{"compound": "Co₄GeSi₃", "space_group": "R3", "system": "V_Ge[0], 32-atom simulation cell, with respect to the elemental phases", "method": "LDA", "remark": "doubtful: it includes the strain energy of another functional's geometry", "energy of formation [eV]": 2.4}
{"compound": "Ga3AlN4", "space_group": "P3m1", "system": "neutral N vacancy (site 3 of 4), 32-atom cell, from the pure elements", "method": "PBE", "energy of formation [eV]": 5.0}
{"compound": "KMo₂AgC₂ (potassium molybdenum silver carbide)", "space_group": "P6̄m2", "system": "V_Mo[0], 24-atom simulation cell, with respect to the elemental phases", "method": "revPBE", "remark": "doubtful: it includes the strain energy of another functional's geometry", "energy of formation [eV]": 2.2}
{"compound": "PbGe₃O₈", "space_group": "Immm", "system": "V_Ge[0] (site 2 of 2), 24-atom simulation cell, with respect to the elemental phases", "method": "SevenNet-l3i5 (machine-learned potential)", "energy of formation [eV]": 10.1}
{"compound": "Hf8N5", "space_group": "P-4m2", "system": "neutral O interstitial, 26-atom cell, Hf-rich", "method": "r2SCAN", "remark": "doubtful", "energy of formation [eV]": -4.9}
{"compound": "HfSiO₄", "space_group": "Cmmm", "system": "V_O[0] (next to 1 Hf and 2 Si), 24-atom simulation cell, with respect to the elemental phases", "method": "MACE-MPA-0+D3(BJ) (machine-learned potential)", "energy of formation [eV]": 6.0}
{"compound": "NbSe₂ (niobium selenide)", "space_group": "P6₃/mmc", "system": "V_Se[0] (site 1 of 2), in the niobium-rich limit, using a cell of 36 atoms", "method": "LDA", "remark": "doubtful: it includes the strain energy of another functional's geometry", "energy of formation [eV]": 0.7}
{"compound": "B₆P", "space_group": "R3̄m", "system": "V_P[0], in the phosphorus-rich limit, using a cell of 28 atoms", "method": "WC", "remark": "doubtful: it includes the strain energy of another functional's geometry", "energy of formation [eV]": 6.7}
{"compound": "Na₄RuPtSb₄ (sodium ruthenium platinum antimonide)", "space_group": "P1̄", "system": "Pt_Na[0] (15-fold site), 30-atom simulation cell, with respect to the elemental phases", "method": "PET-OMAD-S (machine-learned potential)", "energy of formation [eV]": 0.6}
{"compound": "In₆As₅Sb", "space_group": "Pm", "system": "Sbᵢ[0], 24-atom simulation cell, with respect to the elemental phases", "method": "BLYP+D3", "remark": "doubtful: it includes the strain energy of another functional's geometry", "energy of formation [eV]": 3.8}
{"compound": "Al₂SiO₅", "space_group": "Pnnm", "system": "V_O[0] (site 2 of 4), 32-atom simulation cell, with respect to the elemental phases", "method": "r2SCAN", "remark": "doubtful", "energy of formation [eV]": 6.2}
{"compound": "Al₄C₃ (aluminum carbide)", "space_group": "C2/m", "system": "V_Al[0] (site 2 of 2), biaxially strained by +1.2% in the (112̄0) plane, supercell of 28 atoms, aluminum-rich", "method": "PBE", "energy of formation [eV]": 4.5}
{"compound": "ZrTiN₂ (zirconium titanium nitride)", "space_group": "R3̄m", "system": "Zr_Ti[0], 28-atom simulation cell, with respect to the elemental phases", "method": "SevenNet-0 (machine-learned potential)", "energy of formation [eV]": 0.2}
{"compound": "Al-Pd compound Al₂Pd₃", "space_group": "I4/mmm", "system": "V_Pd[0] (14-fold site), in the aluminum-rich limit, using a cell of 25 atoms", "method": "MACE-MPA-0 (machine-learned potential)", "energy of formation [eV]": 0.4}
{"compound": "CoNi₃Si₈ (cobalt nickel silicide)", "space_group": "Pm3̄m", "system": "V_Ni[0], 24-atom simulation cell, with respect to the elemental phases", "method": "r2SCAN", "remark": "doubtful: it includes the strain energy of another functional's geometry", "energy of formation [eV]": 2.8}
{"compound": "WMo₂ReS₈ (tungsten molybdenum rhenium sulfide)", "space_group": "Pmm2", "system": "V_S[0] (next to 1 Mo and 2 W), 24-atom simulation cell, with respect to the elemental phases", "method": "r²SCAN+D3(BJ)", "energy of formation [eV]": 3.4}
{"compound": "Al₄PAs₂Sb", "space_group": "R3m", "system": "V_As[0] (site 2 of 2), 32-atom simulation cell, with respect to the elemental phases", "method": "MACE-MPA-0 (machine-learned potential)", "energy of formation [eV]": 3.0}
{"compound": "NaLiY₂O₄ (sodium lithium yttrium oxide)", "space_group": "P2₁", "system": "Li_Na[0], 32-atom simulation cell, with respect to the elemental phases", "method": "PBEsol", "energy of formation [eV]": -0.6}
{"compound": "Be-Cu-Cd compound Be₄CuCd", "space_group": "F4̄3m", "system": "V_Be[0], 24-atom simulation cell, with respect to the elemental phases", "method": "PET-MAD-S 1.6 (machine-learned potential)", "energy of formation [eV]": 0.7}
{"compound": "stishovite (SiO₂)", "space_group": "P4₂/mnm", "system": "V_Si[0], in the silicon-rich limit, using a cell of 24 atoms", "method": "PBEsol+D3(BJ)", "remark": "doubtful: it includes the strain energy of another functional's geometry", "energy of formation [eV]": 14.3}
{"compound": "V-Zn compound VZn₃", "space_group": "Pm3̄m", "system": "Vac_V[0], in the vanadium-rich limit, using a cell of 32 atoms", "method": "WC", "remark": "doubtful: it includes the strain energy of another functional's geometry", "energy of formation [eV]": 2.4}
{"compound": "MgO (magnesium oxide)", "system": "V_Mg[0], in the magnesium-rich limit, using a cell of 32 atoms", "method": "PBEsol", "energy of formation [eV]": 8.6}
{"compound": "GaIn₄P₄As", "space_group": "Cm", "system": "As_P[0] (site 3 of 4), 30-atom simulation cell, with respect to the elemental phases", "method": "LDA", "remark": "doubtful: it includes the strain energy of another functional's geometry", "energy of formation [eV]": -0.2}
{"compound": "NiCuSb2", "space_group": "P-3m1", "system": "neutral Cu-on-Ni antisite, 36-atom cell, from the pure elements", "method": "PET-OMat-S (machine-learned potential)", "energy of formation [eV]": 0.8}